Simulation summary

At the r2SCAN meta-GGA level, ordered AlTe0.25Se0.5S0.25 (P3m1, trigonal) shows a harmonic average of the effective mass of holes over crystal directions of 0.319 mₑ. At the r2SCAN+rVV10 level, ZrPtS4 (C2/m, monoclinic) shows a harmonic average of the effective mass of holes over crystal directions of 0.855 mₑ. At the DFT (PBE) level, Cd2SnMgSe4 (Pmm2, orthorhombic) shows a harmonic average of the effective mass of holes over crystal directions of 0.790 mₑ. According to RPBE, Mg3Zn2CdS3Se3 (P31m, trigonal) has a harmonic average of the effective mass of holes over crystal directions of 0.380 mₑ. According to DFT (PBEsol), ZnTeO4 (F-43m) (remark: doubtful) has a harmonic average of the effective mass of holes over crystal directions of 8.422 mₑ. According to PBE+D3, potassium trisulfide (Cmc21, orthorhombic) has a harmonic average of the effective mass of holes over crystal directions of 2.704 mₑ. According to DFT-LDA, La2YScO6 (Amm2, orthorhombic) (remark: doubtful) has a harmonic average of the effective mass of holes over crystal directions of 1.226 mₑ. At the DFT (PBE) level, ordered Hf0.5Zr0.5Si0.5Ge0.5O4 (I-4m2, tetragonal) (biaxial ε∥ = +2.4%, (001) plane) shows a harmonic average of the effective mass of holes over crystal directions of 2.515 mₑ, a strain energy per atom of 12.59 meV atom⁻¹ and an average in-plane stress (tensile positive) of 7.062 GPa. At the DFT (PBE) level, tetragonal lead(II) oxide (remark: doubtful) shows a harmonic average of the effective mass of holes over crystal directions of 2.314 mₑ. At the PBEsol+U level, SnSiO4 (Cmmm) shows a harmonic average of the effective mass of holes over crystal directions of 1.353 mₑ. According to DFT (PBEsol), yttrium tantalate (P-4m2, tetragonal) (under 6 GPa) has a harmonic average of the effective mass of holes over crystal directions of 1.270 mₑ. According to DFT (PBE), ordered Mg0.25Cd0.5Zn0.25Se (I-4, tetragonal) (biaxial ε∥ = +1.2%, (001) plane) has a harmonic average of the effective mass of holes over crystal directions of 0.261 mₑ, a strain energy per atom of 0.977 meV atom⁻¹ and an average in-plane stress (tensile positive) of 0.549 GPa. At the DFT (PBE) level, barium cadmium tantalate (P-3m1, trigonal) (biaxial ε∥ = -0.75%, (0001) plane) shows a harmonic average of the effective mass of holes over crystal directions of 1.365 mₑ, a strain energy per atom of 1.428 meV atom⁻¹ and an average in-plane stress (tensile positive) of -1.841 GPa. According to DFT (PBEsol), ordered CsGeCl1.5Br1.5 (P-4m2, tetragonal) has a harmonic average of the effective mass of holes over crystal directions of 0.086 mₑ. According to PBE+D3(BJ), K6MgTe4 (P63mc, hexagonal) has a harmonic average of the effective mass of holes over crystal directions of 0.837 mₑ. At the PBEsol+D3(BJ) level, ordered InTe0.125S0.125Se0.75 (R3m, rhombohedral) (remark: doubtful: the gap is so narrow that the bands may be inverted) shows a harmonic average of the effective mass of holes over crystal directions of 0.104 mₑ. According to GLLB-SC, ordered Sn0.25Ge0.75Se0.5S0.5 (Pm, monoclinic) has a harmonic average of the effective mass of holes over crystal directions of 0.425 mₑ. According to DFT (PBE), ordered MgSn0.5Ge0.5O3 (R3, rhombohedral) has a harmonic average of the effective mass of holes over crystal directions of 2.005 mₑ. According to DFT (PBE), ordered Zr0.25Ti0.75O2 (Cmmm, orthorhombic) (biaxial ε∥ = -1.6%, (010) plane) has a harmonic average of the effective mass of holes over crystal directions of 2.918 mₑ, a strain energy per atom of 11.30 meV atom⁻¹ and an average in-plane stress (tensile positive) of -9.979 GPa. At the DFT (PBE) level, ZrSiO4 (F-43m) (remark: doubtful) shows a harmonic average of the effective mass of holes over crystal directions of 2.107 mₑ. At the DFT (PBEsol) level, elpasolite (dipotassium sodium hexafluoroaluminate) (biaxial ε∥ = +1.5%, (111) plane) (remark: doubtful) shows a harmonic average of the effective mass of holes over crystal directions of 4.019 mₑ. According to r2SCAN meta-GGA, tetragonal PbVO3 (biaxial ε∥ = +0.75%, (001) plane) (remark: doubtful) has a harmonic average of the effective mass of holes over crystal directions of 7.122 mₑ. According to PBE+D3(BJ), alumina (R-3, rhombohedral) (+1% [0001] uniaxial strain) has a harmonic average of the effective mass of holes over crystal directions of 2.123 mₑ, a strain energy per atom of 0.889 meV atom⁻¹ and a uniaxial tensile stress (negative in compression) of 3.201 GPa. According to DFT (PBEsol), ZnGa6SiN8 (P-42m, tetragonal) (+1.2% [110]/[001] shear strain) (remark: doubtful) has a harmonic average of the effective mass of holes over crystal directions of 0.499 mₑ. At the GLLB-SC level, tetragonal rutile tin dioxide (biaxial ε∥ = +1%, (001) plane) shows a harmonic average of the effective mass of holes over crystal directions of 2.267 mₑ. According to r2SCAN meta-GGA, ZrTiO4 (P21/m) (at 3 GPa) (remark: doubtful: the cell's symmetry or starting geometry may have kept it from a lower structure) has a harmonic average of the effective mass of holes over crystal directions of 2.606 mₑ. At the DFT (PBE) level, TiO2(B) (C2/m) shows a harmonic average of the effective mass of holes over crystal directions of 3.728 mₑ. As measured, TiO2 (anatase, I41/amd) has a hole mass of 0.8 m_e (298 K). According to DFT (PBE), ordered Ge1.5Si1.5N4 (Imm2, orthorhombic) has a harmonic average of the effective mass of holes over crystal directions of 0.760 mₑ. At the PBE+D3 level, BaSe2 (I4/mmm) shows a harmonic average of the effective mass of holes over crystal directions of 0.749 mₑ. According to DFT (PBEsol), BaPbZr2O6 (Amm2) (at 3 GPa) (remark: doubtful) has a harmonic average of the effective mass of holes over crystal directions of 1.602 mₑ. At the DFT (PBEsol) level, copper(I) sulfide (Pn-3m, cubic) shows a harmonic average of the effective mass of holes over crystal directions of 0.469 mₑ. Experiment gives Cu2S (chalcocite, P21/c) a hole mass of 1.5 m_e (approximate). According to r2SCAN meta-GGA, Hf2ZrGeO8 (P2, monoclinic) (remark: doubtful) has a harmonic average of the effective mass of holes over crystal directions of 4.040 mₑ.